Calculated properties

Calculations on Tl2H2IBr3 [Fmm2] with TPSS yield a formation energy referenced to the I4/mcm phases of TlHBr2 and TlHI2 of 1.744 meV atom⁻¹.